orthorhombic ScNbO4 in Cmmm / PBE / electron effective mass 0.87 m_e
orthorhombic ordered Si0.5Ge0.5S2 in Pbcm, 2 + 2 superlattice / r²SCAN+rVV10 / electron effective mass 0.86 m_e
orthorhombic Cd2Zn2S3Te in Pmm2 / PBE / electron effective mass 0.10 m_e
trigonal ScInGa2O6 in P-3m1, 1 + 1 superlattice / r2SCAN / electron effective mass 0.33 m_e
trigonal ordered ZnTe0.5Se0.5 in P3m1 / r²SCAN+D3(BJ) / electron effective mass 0.13 m_e
2H-WSe2 in P63/mmc / GFN1-xTB (tight binding) / electron effective mass 0.56 m_e
Th2N2BrCl in P4mm, 1 + 1 superlattice / r2SCAN / electron effective mass 0.72 m_e
cubic TiPtSi in F-43m / mBJ / electron effective mass 0.57 m_e
Ba2Sr2TeSe3 in P4/mmm, 1 + 1 superlattice / revTPSS / electron effective mass 0.39 m_e
rhombohedral B2PSb in R3m / PBEsol (remark: doubtful: the gap is so narrow that the bands may be inverted) / electron effective mass 0.31 m_e
trigonal Cu2InGaO4 in P-3m1, 1 + 1 superlattice / LDA / electron effective mass 0.46 m_e
tetragonal AlPS2Se2 in P-4 / LDA / electron effective mass 0.76 m_e